Simulation summary

| Formula | Space group | Case | Method | Result |
|---|---|---|---|---|
| tetragonal Y2GaInN4 | I-4m2, no. 119 | lattice fixed to that of Y2ScInN4 | HSEsol | calculated smallest direct gap 1.831 eV |
| rhombohedral Ag2CuAl2 | R3m, no. 160 | - | PET-OMat-S (machine-learned potential) | bulk modulus 96 GPa |
| monoclinic MgCd2ZnO4 | Cm, no. 8 | - | MACE-MPA-0+D3(BJ) (machine-learned potential) | formation energy -1.64 eV per atom |
| rhombohedral NaNdS2 | R-3m, no. 166 | - | r2SCAN0+D4 | largest spin moment on one atom 2.989 μB |